First-principles data

We ran r²SCAN+rVV10 on Br4Gd2S2Sn [P-3m1, No. 164] and found that its largest atomic magnetic moment is 6.96 Bohr magnetons, its magnetisation μ_0M is 0.00 T and its energy advantage of parallel spin alignment over the best alternative arrangement is -1 meV per magnetic atom. We ran DFT-PBEsol on KBH4 [F-43m] and found that its enthalpy of formation is -0.39 eV/atom. In the lab, KBH4 (F-43m) shows a formation enthalpy of -227 kJ/mol (cubic, 298 K). When S4SbTa2 [P-3m1, No. 164] is calculated with r²SCAN+rVV10, the V/N is 20.6 Å^3/atom. We ran DFT (r2SCAN) on AuCsF3 [I4/mmm, No. 139] and found that its r2SCAN electronic dielectric constant is 6.20. We ran PBEsol, from the optical spectrum on P2VW [P6_3/mmc, No. 194] (wavelength: 633, thickness: 10) and found that its ħω_p (Drude) is 4.09 eV. We ran hybrid DFT (HSE06) on vacancy-ordered double perovskite I6Rb2Te [P4/mnc, No. 128] and found that its computed smallest valence-to-conduction band separation at the same k-point is 2.32 eV. We ran r²SCAN, for the best-conducting or the mean polarisation on Al8CuPt3 [I4/mmm, No. 139] (wavelength: 532, thickness: 10) and found that its energy of the lowest-lying plasmon mode for the most conducting or the mean polarization is 2.95 eV. When MgHgCl3 [Immm] is calculated with r²SCAN+rVV10, the net magnetic moment μ is 0.00 μB/atom.